Computed values

When a Mn dopant on a Co site in trigonal AlCo2Si2 (P-3m1) (site fraction 1/12) is calculated with HSE, the density of states within about 0.4 eV of the Fermi level is 0.295 states/eV per atom.

When marcasite-type ruthenium dinitride is calculated with rMGGAC, the density of states within about 0.4 eV of the Fermi level is 0.393 states/eV per atom.